Simulation summary

Task: estimate the r2SCAN on r2SCAN+rVV10 geometries result for a C atom (in C8H24GeO2SbSi2; bonded to 3 H and O; one of 2 alike) of the adsorbed product of the step O-Ge(OMe)3* + Sb(SiMe3)3 → O-Ge(OMe)2(Sb(SiMe3)2)* + SiMe3(OMe) (earlier: Ge(OMe)4 binds at O-H and loses OMe as MeOH) on hydroxylated α-cristobalite SiO<sub>2</sub>(101) (single silanols, 4.9 OH/nm²) (surface concentration Γ = 0.61 nm⁻²) (remark: the product may have lower forms).
Answer: Bader charge on C in the ground state 0.56 e and highest minus lowest initial-state C 1s core-level shift (CLS) among like atoms 0.19 eV

Q: What does r2SCAN on r2SCAN+rVV10 geometries give for a C atom (in C2H6In; bonded to 3 H and In; one of 2 alike) of the adsorbed product of the step N-H* + InMe3 → N-InMe2* + CH4 on TiN(111), with a full layer of NH in the places of the next N (coverage 1.08 per nm²) (remark: an idealized termination; the product may have lower forms; the hole is probably overscreened in this small cell)?
A: The Bader charge on C in the core-hole state, including the charge of the hole is -1.24 e and the core-hole-induced increase in the adsorbate's Bader electron count (overestimates CT) is 0.52.

Q: What does r²SCAN give for Ga on Si's site next to S on C's site in 4H-SiC in P63mc (4H polytype, charge +1, on the Si site with 4 C at 1.89 to 1.90 Å and the C site with 4 Si at 1.89 Å, atom: C with 3 Si at 1.85 to 1.86 Å and 1 Ga at 1.95 Å, 1.9 Å from the defect)?
A: The ground-state Bader charge of C is -2.52 e and the Δq<sub>Bader</sub>(C) relative to the pristine bulk is 0.25 e.

Q: What does r2SCAN on r2SCAN+rVV10 geometries give for a C atom (in C8H20N2Si; bonded to 3 H and C; 4.0 Å above the adsorbate-free surface's top heavy atom; one of 2 alike) of reacted SiH2(NEt2)2 (split into C8H21N2Si (on Mo) and H (on Mo)) on bare Mo(110) (coverage 0.65 per nm²) (remark: other products may be lower)?
A: The Bader charge on C in the ground state is 0.00 e, the Bader charge on C in the core-hole state, including the charge of the hole is -1.11 e, the core-hole-induced increase in the adsorbate's Bader electron count (overestimates CT) is 0.41 and the highest minus lowest initial-state C 1s core-level shift (CLS) among like atoms is 0.32 eV.

Q: What does r2SCAN on r2SCAN+rVV10 geometries give for a C atom (bonded to 2 O, and to O and Hf of the surface) of intact adsorbed CO2 on clean monoclinic HfO<sub>2</sub>(001) surface (surface concentration Γ = 0.95 nm⁻²) (remark: the surface is metastable, as it has a lower form)?
A: The Bader charge on C in the ground state is 2.29 e.